Simulation summary

| Crystal | System | Method | Remark | Result |
|---|---|---|---|---|
| gas-phase reaction MoFCl5 → MoCl5 + F | - | a collision-limit estimate on r²SCAN-D4//PBE0-D3(BJ) | not checked against measurements | log₁₀ of the upper-bound high-pressure-limit rate coefficient in s⁻¹ at 200 °C -17.5; log₁₀ of the upper-bound high-pressure-limit rate coefficient in s⁻¹ at 300 °C -11.4; log₁₀ of the upper-bound high-pressure-limit rate coefficient in s⁻¹ at 400 °C -7.1 |
| gas-phase reaction Fe(CO)4(CNMe) → Fe(CO)4 + CNMe | CNMe: methyl isocyanide | a collision-limit estimate on CCSD(T)//PBE0-D3(BJ) | not checked against measurements; a ground state's spin is unsure; a large T1 diagnostic | log₁₀ of the upper-bound high-pressure-limit rate coefficient in s⁻¹ at 200 °C -4.7; log₁₀ of the upper-bound high-pressure-limit rate coefficient in s⁻¹ at 300 °C -0.5; log₁₀ of the upper-bound high-pressure-limit rate coefficient in s⁻¹ at 400 °C 2.4 |
| the gas-phase reaction BBr3(NMe3) → BBr3 + NMe3 | - | a collision-limit estimate on ωB97M(2)//PBE0-D3(BJ) | not checked against measurements | log₁₀ of the upper-bound high-pressure-limit rate coefficient in s⁻¹ at 200 °C 3.5; log₁₀ of the upper-bound high-pressure-limit rate coefficient in s⁻¹ at 300 °C 6.2; log₁₀ of the upper-bound high-pressure-limit rate coefficient in s⁻¹ at 400 °C 8.1 |
| gas-phase reaction AlH2(CF3) → AlH2 + CF3 | - | a collision-limit estimate on PBE0-D3(BJ) | not checked against measurements | log₁₀ of the upper-bound high-pressure-limit rate coefficient in s⁻¹ at 200 °C -16.5; log₁₀ of the upper-bound high-pressure-limit rate coefficient in s⁻¹ at 300 °C -10.7; log₁₀ of the upper-bound high-pressure-limit rate coefficient in s⁻¹ at 400 °C -6.5 |
| gas-phase reaction TiEt(NMe2)3 → TiEt(NMe2)2 + NMe2 | - | a collision-limit estimate on r²SCAN-D4//PBE0-D3(BJ) | not checked against measurements | log₁₀ of the upper-bound high-pressure-limit rate coefficient in s⁻¹ at 200 °C -16.4; log₁₀ of the upper-bound high-pressure-limit rate coefficient in s⁻¹ at 300 °C -10.0; log₁₀ of the upper-bound high-pressure-limit rate coefficient in s⁻¹ at 400 °C -5.6 |
| gas-phase reaction SeF2 → SeF + F | - | a collision-limit estimate on ωB97M-V//PBE0-D3(BJ) | not checked against measurements | log₁₀ of the upper-bound high-pressure-limit rate coefficient in s⁻¹ at 200 °C -22.0; log₁₀ of the upper-bound high-pressure-limit rate coefficient in s⁻¹ at 300 °C -15.3; log₁₀ of the upper-bound high-pressure-limit rate coefficient in s⁻¹ at 400 °C -10.6 |
| gas-phase reaction MoF6 → MoF5 + F | - | a collision-limit estimate on ωB97M(2)//PBE0-D3(BJ) | not checked against measurements | log₁₀ of the upper-bound high-pressure-limit rate coefficient in s⁻¹ at 200 °C -21.4; log₁₀ of the upper-bound high-pressure-limit rate coefficient in s⁻¹ at 300 °C -14.5; log₁₀ of the upper-bound high-pressure-limit rate coefficient in s⁻¹ at 400 °C -9.5 |
| gas-phase reaction [La(nPr)3]2 → 2 La(nPr)3 | - | a collision-limit estimate on ωB97M-V//PBE0-D3(BJ) | not checked against measurements | log₁₀ of the upper-bound high-pressure-limit rate coefficient in s⁻¹ at 200 °C -1.4; log₁₀ of the upper-bound high-pressure-limit rate coefficient in s⁻¹ at 300 °C 2.2; log₁₀ of the upper-bound high-pressure-limit rate coefficient in s⁻¹ at 400 °C 4.7 |
| gas-phase reaction Co(CO)2(NO)(OH2) → Co(CO)2(NO) + H2O | - | a collision-limit estimate on ωB97M-V//PBE0-D3(BJ) | not checked against measurements; spin-contaminated | log₁₀ of the upper-bound high-pressure-limit rate coefficient in s⁻¹ at 200 °C 11.2; log₁₀ of the upper-bound high-pressure-limit rate coefficient in s⁻¹ at 300 °C 12.2; log₁₀ of the upper-bound high-pressure-limit rate coefficient in s⁻¹ at 400 °C 12.9 |
| gas-phase reaction Sn(allyl)2 → Sn(allyl) + allyl | - | a collision-limit estimate on r²SCAN-D4//PBE0-D3(BJ) | not checked against measurements | log₁₀ of the upper-bound high-pressure-limit rate coefficient in s⁻¹ at 200 °C 1.7; log₁₀ of the upper-bound high-pressure-limit rate coefficient in s⁻¹ at 300 °C 4.7; log₁₀ of the upper-bound high-pressure-limit rate coefficient in s⁻¹ at 400 °C 6.8 |
| gas-phase reaction [La(tBu)3]2 → 2 La(tBu)3 | - | a collision-limit estimate on r²SCAN-D4//PBE0-D3(BJ) | not checked against measurements | log₁₀ of the upper-bound high-pressure-limit rate coefficient in s⁻¹ at 200 °C 5.5; log₁₀ of the upper-bound high-pressure-limit rate coefficient in s⁻¹ at 300 °C 8.4; log₁₀ of the upper-bound high-pressure-limit rate coefficient in s⁻¹ at 400 °C 10.4 |
| gas-phase reaction Ge(OH) → Ge + OH | - | a collision-limit estimate on CCSD(T)//PBE0-D3(BJ) | not checked against measurements | log₁₀ of the upper-bound high-pressure-limit rate coefficient in s⁻¹ at 200 °C -29.0; log₁₀ of the upper-bound high-pressure-limit rate coefficient in s⁻¹ at 300 °C -21.2; log₁₀ of the upper-bound high-pressure-limit rate coefficient in s⁻¹ at 400 °C -15.8 |
| gas-phase reaction [GaH2(SMe)]2 → 2 GaH2(SMe) | - | a collision-limit estimate on ωB97M(2)//PBE0-D3(BJ) | not checked against measurements | log₁₀ of the upper-bound high-pressure-limit rate coefficient in s⁻¹ at 200 °C 3.1; log₁₀ of the upper-bound high-pressure-limit rate coefficient in s⁻¹ at 300 °C 5.8; log₁₀ of the upper-bound high-pressure-limit rate coefficient in s⁻¹ at 400 °C 7.8 |
| gas-phase reaction Co(acac)(cod) → Co(cod) + acac | acac: acetylacetonato, cod: 1,5-cyclooctadiene | a collision-limit estimate on r²SCAN-D4//PBE0-D3(BJ) | not checked against measurements; a ground state's spin is unsure | log₁₀ of the upper-bound high-pressure-limit rate coefficient in s⁻¹ at 200 °C -25.7; log₁₀ of the upper-bound high-pressure-limit rate coefficient in s⁻¹ at 300 °C -17.8; log₁₀ of the upper-bound high-pressure-limit rate coefficient in s⁻¹ at 400 °C -12.2 |
| gas-phase reaction Rh(allyl)(C2H4)2 → Rh(allyl)(C2H4) + C2H4 | - | a collision-limit estimate on ωB97M(2)//PBE0-D3(BJ) | not checked against measurements | log₁₀ of the upper-bound high-pressure-limit rate coefficient in s⁻¹ at 200 °C 3.5; log₁₀ of the upper-bound high-pressure-limit rate coefficient in s⁻¹ at 300 °C 6.1; log₁₀ of the upper-bound high-pressure-limit rate coefficient in s⁻¹ at 400 °C 7.9 |
| the gas-phase reaction BH → B + H | - | a collision-limit estimate on PBE0-D3(BJ) | not checked against measurements | log₁₀ of the upper-bound high-pressure-limit rate coefficient in s⁻¹ at 200 °C -20.8; log₁₀ of the upper-bound high-pressure-limit rate coefficient in s⁻¹ at 300 °C -14.4; log₁₀ of the upper-bound high-pressure-limit rate coefficient in s⁻¹ at 400 °C -9.9 |
| the gas-phase reaction Ir(allyl)(CO)2 → Ir(allyl)(CO) + CO | - | a collision-limit estimate on ωB97M-V//PBE0-D3(BJ) | not checked against measurements | log₁₀ of the upper-bound high-pressure-limit rate coefficient in s⁻¹ at 200 °C -7.8; log₁₀ of the upper-bound high-pressure-limit rate coefficient in s⁻¹ at 300 °C -3.3; log₁₀ of the upper-bound high-pressure-limit rate coefficient in s⁻¹ at 400 °C -0.1 |
| the gas-phase reaction AlMe2(NC4H8) → AlMe2 + NC4H8 | NC4H8: pyrrolidino | a collision-limit estimate on r²SCAN-D4//PBE0-D3(BJ) | not checked against measurements | log₁₀ of the upper-bound high-pressure-limit rate coefficient in s⁻¹ at 200 °C -20.6; log₁₀ of the upper-bound high-pressure-limit rate coefficient in s⁻¹ at 300 °C -13.6; log₁₀ of the upper-bound high-pressure-limit rate coefficient in s⁻¹ at 400 °C -8.7 |
| gas-phase reaction GeMe3(OtBu) → GeMe3 + OtBu | - | a collision-limit estimate on PBE0-D3(BJ) | not checked against measurements | log₁₀ of the upper-bound high-pressure-limit rate coefficient in s⁻¹ at 200 °C -21.4; log₁₀ of the upper-bound high-pressure-limit rate coefficient in s⁻¹ at 300 °C -14.2; log₁₀ of the upper-bound high-pressure-limit rate coefficient in s⁻¹ at 400 °C -9.2 |
| gas-phase reaction SnHMe3 → SnHMe2 + Me | - | a collision-limit estimate on ωB97M(2)//PBE0-D3(BJ) | not checked against measurements | log₁₀ of the upper-bound high-pressure-limit rate coefficient in s⁻¹ at 200 °C -14.2; log₁₀ of the upper-bound high-pressure-limit rate coefficient in s⁻¹ at 300 °C -8.5; log₁₀ of the upper-bound high-pressure-limit rate coefficient in s⁻¹ at 400 °C -4.5 |
| gas-phase reaction HfCl3(OCH2CF3) → HfCl3 + OCH2CF3 | - | a collision-limit estimate on r²SCAN-D4//PBE0-D3(BJ) | not checked against measurements | log₁₀ of the upper-bound high-pressure-limit rate coefficient in s⁻¹ at 200 °C -35.1; log₁₀ of the upper-bound high-pressure-limit rate coefficient in s⁻¹ at 300 °C -25.6; log₁₀ of the upper-bound high-pressure-limit rate coefficient in s⁻¹ at 400 °C -18.9 |
| the gas-phase reaction AlMe2(SiMe3) → AlMe2 + SiMe3 | - | a collision-limit estimate on r²SCAN-D4//PBE0-D3(BJ) | not checked against measurements | log₁₀ of the upper-bound high-pressure-limit rate coefficient in s⁻¹ at 200 °C -11.1; log₁₀ of the upper-bound high-pressure-limit rate coefficient in s⁻¹ at 300 °C -6.1; log₁₀ of the upper-bound high-pressure-limit rate coefficient in s⁻¹ at 400 °C -2.5 |
| gas-phase reaction ZrCl4(PH3) → ZrCl4 + PH3 | - | a collision-limit estimate on ωB97M-V//PBE0-D3(BJ) | not checked against measurements; at the collision or kT/h limit | log₁₀ of the upper-bound high-pressure-limit rate coefficient in s⁻¹ at 300 °C 13.1 |
| gas-phase reaction CI4 → CI3 + I | - | a collision-limit estimate on PBE0-D3(BJ) | not checked against measurements | log₁₀ of the upper-bound high-pressure-limit rate coefficient in s⁻¹ at 200 °C 1.9; log₁₀ of the upper-bound high-pressure-limit rate coefficient in s⁻¹ at 300 °C 4.7; log₁₀ of the upper-bound high-pressure-limit rate coefficient in s⁻¹ at 400 °C 6.6 |